{"formula": "O(2×2)/Ru(0001) surface with hcp-site O at 1/4 ML coverage", "case": "surface Ru atom (bonded to 9 Ru, and to Cl of the adsorbate; 1.2 Å below the adsorbate-free surface's top heavy atom; one of 2 alike) beside intact adsorbed HfCl4, coverage 0.99 per nm²", "xc": "r2SCAN on r2SCAN+rVV10 geometries", "initial-state Bader charge of Ru (no core hole) [e]": 0.11, "net Bader charge of the core-ionized ruthenium atom, core-hole charge included [e]": -0.19}
{"formula": "clean RuAl(110) slab", "case": "surface Ru atom (bonded to H, 6 Al and 4 Ru; level with the adsorbate-free surface's top heavy atom; one of 2 alike) beside reacted SiH3(NMe2) (split into C2H7NSi (on Al and Ru) and 2 × H (on Ru)), coverage 1.00 per nm²", "xc": "r2SCAN on r2SCAN+rVV10 geometries", "remark": "other products may be lower", "initial-state Bader charge of Ru (no core hole) [e]": -1.67, "net Bader charge of the core-ionized ruthenium atom, core-hole charge included [e]": -1.52}